Q: What does DFT (r2SCAN) give for Ni6ZnCdO14 in R3?
A: The Ni3ZnO7–Ni3CdO7 mixing energy (R-3 endmembers as reference) is 15.33 meV/atom.